Bi6In2Sr5 (Pbam); r2SCAN+rVV10, from the optical spectrum; ωp,intra: 1.47 eV
monoclinic NbTe2 (C2/m); r2SCAN, from the optical spectrum; ωp,intra: 2.18 eV
La3Pd4Zn7 (C2/m); r2SCAN, from the optical spectrum; ωp,intra: 3.56 eV
CaInPd (Pnma); r2SCAN+rVV10, from the optical spectrum; ωp,intra: 4.38 eV
ZrAl3-type Pd3In (I4/mmm); r2SCAN, from the optical spectrum; ωp,intra: 3.26 eV
PRhTa (Pnma); r2SCAN, from the optical spectrum; ωp,intra: 3.20 eV
D024 Ni3Ti; r2SCAN, from the optical spectrum; ωp,intra: 1.98 eV
Ca7Sb3O2 (Cmmm); r2SCAN, from the optical spectrum; ωp,intra: 2.17 eV
Th3Si2 (P4/mbm); r2SCAN, from the optical spectrum; ωp,intra: 3.27 eV
Ir7Pt (Fm-3m); r2SCAN+rVV10, from the optical spectrum; ωp,intra: 9.36 eV
Ca3RhC4 (Immm); r2SCAN, from the optical spectrum; ωp,intra: 3.54 eV
LaPdSn (P-62m); r2SCAN, from the optical spectrum; ωp,intra: 2.09 eV
rock-salt scandium bismuthide; r2SCAN, from the optical spectrum; ωp,intra: 2.49 eV
Rh3Te2 (Cmcm); r2SCAN, from the optical spectrum; ωp,intra: 3.68 eV
kotulskite (PdTe) (P63/mmc), wavelength: 800, thickness: 10; PBEsol, from the optical spectrum; ωp,intra: 5.93 eV
Pd2SbTe (P-6m2), wavelength: 633, thickness: 10; r2SCAN, from the optical spectrum; ωp,intra: 5.53 eV
Ni2PbTm6 (Immm), wavelength: 430, thickness: 10; r2SCAN, from the optical spectrum; ωp,intra: 1.45 eV
Ba3CuZn3 (Imm2); r2SCAN, from the optical spectrum; ωp,intra: 3.12 eV
P2Sc3Te (Immm); r2SCAN, from the optical spectrum; ωp,intra: 3.79 eV
GeMnNi6 (P4/mmm); r2SCAN, from the optical spectrum; ωp,intra: 4.63 eV
Nb2W3 (I4/mmm); r2SCAN+rVV10, from the optical spectrum; ωp,intra: 7.22 eV
NTi3Zn (Cmcm); r2SCAN+rVV10, from the optical spectrum; ωp,intra: 3.29 eV
C2HfZr2 (Fddd); r2SCAN, from the optical spectrum; ωp,intra: 2.74 eV
CuHf4Pd (Cmmm); r2SCAN, from the optical spectrum; ωp,intra: 3.58 eV